First-principles data

Task: estimate the r2SCAN result for β-InSe (P63/mmc).
Answer: atomic volume 31 A^3/atom

Task: estimate the r2SCAN result for Sc2MnNi3 (P63/mmc).
Answer: atomic volume 14 A^3/atom

Q: What does HSE06 give for Ca₅P₈ (C2/m, monoclinic)?
A: The atomic volume is 22 A^3/atom.

Task: estimate the r2SCAN result for Zn₅Se₄S (R3m, rhombohedral).
Answer: atomic volume 22 A^3/atom